First-principles data

optB86b-vdW run on a parallel bilayer of WSi2N4 sliding from AbBcBbA BcCaCcB to AbBcBbA CaAbAaC stacking, under a vertical pressure of 2 GPa, sites lettered from the bottom, anions in capitals (remark: not checked against measurements; this method probably binds layers somewhat too strongly) finished: sliding energy barrier = 19.03 meV per unit cell, sliding energy barrier per unit area = 2.598 meV Å⁻²
r²SCAN+rVV10 run on a parallel bilayer of MgCl2 on PtS2 sliding from AbC AbC to AbC BcA stacking, sites lettered from the bottom, anions in capitals, strained to a common lattice (remark: not checked against measurements) finished: sliding barrier out of AbC BcA stacking = 12.61 meV per unit cell, sliding barrier per area (out of AbC BcA stacking) = 1.153 meV/Å², energy barrier for sliding out of AbC AbC stacking = 11.47 meV per unit cell, peak interlayer shear stress (out of AbC BcA stacking) = 274 MPa
r²SCAN+rVV10 run on antiparallel bilayer of CdI2-type ZnBr2 on PtSe2 sliding from AbC AcB to AbC BaC stacking, sites lettered from the bottom, anions in capitals, strained to a common lattice (remark: not checked against measurements) finished: interlayer sliding barrier, starting from the AbC BaC stacking = 14.93 meV per unit cell, interlayer sliding barrier per area (AbC BaC start) = 1.259 meV Å⁻², interlayer sliding barrier, starting from the AbC AcB stacking = 10.72 meV per unit cell
optB86b-vdW run on a bilayer of α-In2Se3-type In2S3 (fourfold side up) on α-In2Se3-type In2S3 (fourfold side down) sliding from AbBcA BaCcB to AbBcA CbAaC stacking, at -2% biaxial strain, sites lettered from the bottom, anions in capitals (remark: not checked against measurements; a layer's own planes slip at some shifts, so it may keep its form only by symmetry; this method probably binds layers somewhat too strongly; a change to the β form may be easier than sliding) finished: sliding energy barrier = 19.29 meV per unit cell, sliding energy barrier per unit area = 1.538 meV Å⁻²
optB86b-vdW run on WSSe homobilayer with atomic sequence Se-W-S-S-W-Se from the bottom, on the sliding pathway from AbA BcB to AbA CaC, under a vertical pressure of 2 GPa, sites lettered from the bottom, anions in capitals (remark: not checked against measurements; sensitive to the choice of valence shells) finished: sliding energy barrier = 28.06 meV per unit cell, sliding energy barrier per unit area = 3.103 meV Å⁻², maximum interlayer shear stress = 837 MPa